With DFT-HSE06, we obtain for orthorhombic CuBrCl [Cmc2_1] a highest Cu on-site moment magnitude within atom-centered spheres of 0.60 μB, a highest Br on-site moment magnitude within atom-centered spheres of 0.17 μB and a highest Cl on-site moment magnitude within atom-centered spheres of 0.13 μB.
With DFT-HSE06, we obtain for monoclinic V3SBr4Cl3 [Cm] a highest V on-site moment magnitude within atom-centered spheres of 1.74 μB.
Calculations on LiBiNiF6 [P42nm] with DFT-HSE06 yield a highest Ni on-site moment magnitude within atom-centered spheres of 1.76 μB.
Calculations on K2Co(SeO4)2·2H2O [P-1] with DFT-HSE06 yield a highest Co on-site moment magnitude within atom-centered spheres of 2.65 μB.